Simulation summary

compound; symmetry; case; method; energy relative to the unstrained structure [meV atom⁻¹]; mean in-plane stress (negative in compression) [GPa]
rhombohedral CsSbCl6; R-3; +1.2% biaxial strain in the (0001) plane; DFT-PBEsol; 0.342; 0.143